{"compound": "WCsS3", "space_group": "Immm", "method": "HSE06 hybrid DFT", "calculated energy band gap [eV]": 2.45}
{"compound": "(10-10) Nb12Ta7N20 surface", "space_group": "P6_3/mmc", "method": "r2SCAN meta-GGA", "work function Φ [eV]": 4.70}
{"compound": "(001) WNb3Ta4Si16 surface", "space_group": "P222", "method": "r2SCAN meta-GGA", "surface formation energy [J m-2]": 2.20}
{"compound": "(1118) AlTi3GeSi4 surface", "space_group": "I4_1/amd", "system": "slab: large", "method": "r2SCAN meta-GGA", "ΔE_H* (r2SCAN) [eV]": -0.36}
{"compound": "Bi4Ru6O19", "space_group": "P1", "method": "r2SCAN meta-GGA", "volume [Å³ per atom]": 12.5}
{"compound": "Au3Sm3Sb4", "space_group": "I-43d", "method": "r2SCAN+rVV10", "remark": "4f moments left out", "net spin moment [μB per atom]": 0.00}
{"compound": "(21-30) Cd2PmF7 surface", "space_group": "P6_3/mmc", "method": "r2SCAN+rVV10", "surface formation energy [J m-2]": 0.80}
{"compound": "AlCd2AsCl4", "space_group": "I4_1/a", "method": "r2SCAN+rVV10", "formation energy from the elements [eV atom⁻¹]": -1.21}
{"compound": "Ti6CsSb8", "space_group": "P6/mmm", "method": "r2SCAN+rVV10", "area-weighted mean surface energy from the Wulff construction [J m-2]": 0.56, "Wulff area ratio A_{hkl}/A_total for the dominant form [%]": 59, "equilibrium morphology flatness": 3.18, "degree of elongation of the equilibrium particle shape": 1, "equilibrium morphology sphericity": 0.75, "formation energy ΔEf for a 5 nm crystallite [eV atom⁻¹]": -0.388}
{"compound": "AlPtTa", "space_group": "F-43m", "method": "r2SCAN meta-GGA", "D_calc [g/cm^3]": 12.18, "energy relative to the most stable decomposition products [meV atom⁻¹]": 26, "atomization energy per atom [eV atom⁻¹]": 6.52}
{"compound": "AlCuSi2As4", "space_group": "I-4", "method": "r2SCAN meta-GGA", "D_calc [g/cm^3]": 4.40, "energy relative to the most stable decomposition products [meV atom⁻¹]": -7, "atomization energy per atom [eV atom⁻¹]": 3.78}
{"compound": "(10-17) SrBaTeSe surface", "space_group": "R3m", "method": "r2SCAN+rVV10", "surface formation energy [J m-2]": 0.63}